Simulation summary

DFT (LDA) gives TiMnIrGe in F-43m a shear modulus (Hill average) of 109.0 GPa, a Young's modulus (Hill average) of 286.8 GPa, an elastic constant C11 of 414.8 GPa, an elastic constant C12 of 182.3 GPa, an elastic constant C44 of 104.3 GPa and a Poisson's ratio (Hill average) of 0.316. SevenNet-l3i5 (machine-learned potential) gives In₂F₃ in C2/m, #12 (ε_biax = +1.5% in the (001) plane) a volume of 19.8 Å³ per atom.